Q: What does r2SCAN give for TaVW in Imma?
A: The elastic constant (C44) is 101 GPa, the elastic constant (C55) is 111 GPa and the elastic constant (C66) is 95.7 GPa.

Q: What does r²SCAN+U give for Li₂CdPuCl₈ in P2/m?
A: The nearest neighbours (Li–Cl) is 2.45 Å, the nearest neighbours (Cd–Cl) is 2.52 Å and the nearest neighbours (Pu–Cl) is 2.58 Å.

Task: estimate the r²SCAN shifted to the HSE06 gap result for CePaAsN₂ in I4mm.
Answer: refractive index at long wavelengths 4.31, electronic permittivity 18.5, refractive index at 589 nm 3.45, birefringence at long wavelengths 0.481, birefringence at 589 nm 0.335 and onset of direct absorption at 1 per μm 0.83 eV

Q: What does r²SCAN+rVV10 give for C₁₃H₇ClF₃NO₂S in P1̄?
A: The mean Bader basin volume (F) is 15.2 Å³.